Calculated properties

With r2SCAN, we obtain for GaIn4As2Sb3 (space group Cm) a unit-cell parameter a of 7.715 Å, a b-axis lattice constant of 4.454 Å and a lattice constant c of 18.37 Å.

Calculations on a (11-20) slab of B2NP (space group R3m) (7.2 Å film) with PBE yield a calculated Eg of 0.19 eV.

Calculations on a (0001) slab of Ni2Fe3 (space group R-3m) (12.1 Å film) with vdW-DF2 yield an electronic density of states near the Fermi level (within about 0.2 eV) of 1.177 states/eV per atom, a near-EF spin polarization of -76.31 % and a maximum local spin moment of 3.080 μ_B.

Calculations on a (11-20) slab of CuPt-ordered AlInP2 (4.0 Å film) with PET-MAD-S 1.6 (machine-learned potential) yield a γ_surf of 0.67 J/m^2.

Calculations on a neutral missing O atom (v_O) (next to 1 Nb) in NbPb2ScO6 (space group Amm2) (30-atom cell) with LDA yield a largest displacement of a host atom of 0.747 Å.

Calculations on a (100) slab of Ti2LaKO6 (space group I-42m) (8.2 Å film) with PBEsol yield a mean nearest-neighbor separation of 1.993 Å, a film thickness (nucleus to nucleus) of 7.507 Å and a minimum nearest-neighbour distance of 1.763 Å.

Calculations on the (100) surface of MgZnO2 (space group Pmn21) (6.5 Å film) with PW91 yield an electron affinity χ of 3.32 eV.

With PBE, we obtain for Pt2TiS2Se4 (space group Cm) a calculated lowest direct band-gap energy E_dir of 0.567 eV.

Calculations on a slab model of the (100) surface of MoTiSi2 (about 8 Å thick (on the ordered crystal's own axes)) with PBE+rVV10L yield an electronic density of states near the Fermi level (within about 0.2 eV) of 0.738 states/eV per atom.

With PBEsol, we obtain for a (0001) slab of low quartz (silica) (5.5 Å film) an electron affinity χ of 4.79 eV. Experimentally, SiO2 (amorphous) has an electron affinity of 0.9 eV (298 K).

With rSCAN, we obtain for a 2D sheet of rhombohedral germanium selenide (space group R3m) (1 layer) (remark: doubtful: it includes the strain energy of another functional's geometry) a formation energy per atom of -0.14 eV/atom.

Calculations on a sheet of MnSb2F12 (space group P-1) (2 layers) with r2SCAN+rVV10 (remark: doubtful) yield a harmonic average of the effective mass of holes over crystal directions of 4.145 m_0.